compound & symmetry & case & theory & remark & surface energy [J/m²] \\
\hline
AlGaN2 & P3m1 & (11-20) surface, 7.9 Å film & WC & doubtful: it includes the strain energy of another functional's geometry & 2.27 \\